1. Mn2Ti3Zr [P4/mmm], Fe-on-Mn substitution (Fe(Mn)), 1/8 substitution: HSE06 mean density of states in a window of roughly ±0.4 eV centred on E_F 0.574 states/eV per atom
2. PdPt3Sr2Si4 [P-4m2], neutral Si vacancy defect (Vac(Si)) (site 1 of 3), calculated in a cell of 30 atoms: HSE06 mean density of states in a window of roughly ±0.4 eV centred on E_F 0.425 states/eV per atom
3. MnZr5Sb2 [I4/mcm]: MS-PBEl mean density of states in a window of roughly ±0.4 eV centred on E_F 0.881 states/eV per atom, DOS spin polarization near E_F 17.88 %, largest single-site spin moment (m_max) 2.297 μB
4. Ag2Pt3 [P1], Li-on-Ag substitution (Li(Ag)) (site 3 of 4), 1/12 substitution: r²SCAN lattice parameter a 4.887 Å, unit-cell edge length b 4.878 Å, unit cell dimension c 7.435 Å, average distance from the impurity site to the 12 nearest atoms 2.787 Å, relative change in mean atomic volume -0.900 %
5. BaPtAs2O8 [C2/m], neutral Ar interstitial, 36-atom cell: HSE06 calculated maximum gap around the Fermi energy 3.416 eV, calculated energy gap between occupied and unoccupied states 3.416 eV
6. Ag5Pb2O6 [P-31m], neutral C interstitial, 26-atom cell: r²SCAN+SOC mean density of states in a window of roughly ±0.4 eV centred on E_F 0.113 states/eV per atom
7. GaIr2Ca3 [R-3c]: HSE06 mean density of states in a window of roughly ±0.4 eV centred on E_F 0.414 states/eV per atom
8. MgH2OCl2 [Pnma], (001) face, d_slab = 5.6 Å: PBEsol surface energy per unit area 0.4 J/m2